Simulation summary

Task: estimate the r²SCAN result for niobium antimonide (Nb₅Sb₄) (No. 87).
Answer: ΔHf -0.4 eV/atom